When conduction-band electrons in Ca3AsBr3 (space group No. 221) is calculated with HSE06 + SOC, the thermopower at 900 K for a doping level of 1e+18 cm⁻³ is -660 μV K⁻¹, the thermopower at 900 K for a doping level of 1e+19 cm⁻³ is -463 μV K⁻¹, the thermopower at 900 K for a doping level of 1e+20 cm⁻³ is -269 μV K⁻¹ and the thermopower at 900 K for a doping level of 1e+21 cm⁻³ is -105 μV K⁻¹.

When conduction-band electrons in Pt3Li4Si (space group No. 155) is calculated with r2SCAN + SOC (remark: The undoped crystal's own electrons and holes change the coefficient by 10 μV/K or more up to 10²¹ per cm³ at 300 K, up to 10²¹ at 600 K and up to 10²¹ at 900 K, and the second set's often at heavier doping and lower temperature too. Those values, of which some even have their sign reversed, hang on the overlap, and on giving electrons and holes the same relaxation time. HSE06 gives these bands no gap), the thermopower at 300 K for a doping level of 1e+18 cm⁻³ is 0 μV K⁻¹, the thermopower at 300 K for a doping level of 1e+19 cm⁻³ is 0 μV K⁻¹, the thermopower at 300 K for a doping level of 1e+20 cm⁻³ is 0 μV K⁻¹ and the thermopower at 300 K for a doping level of 1e+21 cm⁻³ is 0 μV K⁻¹.